Calculated properties

Task: estimate the DFT (PBEsol) result for TiTa2N (P4/nmm).
Answer: phonon-limited resistivity at 300 K 29 μΩ cm

Task: estimate the DFT (PBEsol) result for Sc2CrN3 (C2/m).
Answer: elastic Debye temperature 883.1 K

Task: estimate the DFT (r2SCAN) result for CsGaNH (P3m1).
Answer: volume 17 Å³/atom

Q: What does DFT (PBEsol) give for La4Ni3PtZn2 (Cm)?
A: The density is 8.677 g/cm³, the mean distance to the nearest neighbour is 2.694 Å, the lattice constant a is 7.016 Å, the lattice constant b is 8.454 Å, the lattice constant c is 6.988 Å and the β of the conventional cell is 102.4 °.

Task: estimate the DFT (LDA) result for CsCl-type cobalt monosilicide (+4.5% [001]/[110] shear strain).
Answer: net moment 0.1 μB/atom

Task: estimate the AM05 result for Ba2Nb2O7 (C2/m) (at 12 GPa).
Answer: volume 14 Å³/atom

Task: estimate the HISS+SOC result for Cu2HgTiSSe3 (Cm) (+1.5% shear strain between [001] and [010]).
Answer: theoretical band gap 1.4 eV

Task: estimate the HISS result for PbSn5Se6 (C2/m).
Answer: volume 27 Å³/atom